Calculated properties

Interstitial Mo in diamond cubic Si in Fd-3m (charge +1, spin 1/2, about C3v symmetry, nucleus: Si with 4 Si at 2.35 to 2.36 Å, 4.5 Å from the atom with the most spin, mean of 6 alike) was studied in PBEsol on HSE06 geometries (remark: sensitive to the k-mesh), where its N↑ − N↓ in the atom's Voronoi cell equals 0.005 electrons.